## amorphous Al2O3 on amorphous Si3N4, O atom (bonded to 2 Si at 1.70 to 1.78 Å and 1 Al at 1.98 Å; 0.7 Å into the amorphous Si3N4 from the interface) in a stack
PBEsol ΔSCF on HSE06 geometries results
remark: atoms' shifts narrowly missed their lab check; one small model of the interface; the band offset between the layers probably has the wrong sign
core-level O 1s binding-energy shift (relative to the mean line inside the amorphous Al2O3): 1.46 eV
initial-state part of the O 1s shift (relative to the mean line inside the amorphous Al2O3): 1.76 eV
final-state (screening) part of the O 1s shift (relative to the mean line inside the amorphous Al2O3): -0.30 eV

## Al2O3-on-Al0.25Ga0.75N heterostructure with (0001) substrate orientation, O atom (bonded to 3 Ga at 1.92 to 2.23 Å and 1 Al at 1.94 Å; 0.1 Å from the defect's centre; 1.4 Å into the Al0.25Ga0.75N from the interface at the Ga face (0001) of Al0.25Ga0.75N) at an N vacancy (charge +3; 1.5 Å into the Al0.25Ga0.75N from the interface at the Ga face (0001) of Al0.25Ga0.75N) in a stack
HSE06 ΔSCF results
remark: atoms' shifts narrowly missed their lab check; one small model of the interface; the glass has partly ordered; includes a wider rearrangement of the stack; atoms move off their sites; not converged with the cell's size
core-level O 1s binding-energy shift (relative to the same atom without the defect): 1.89 eV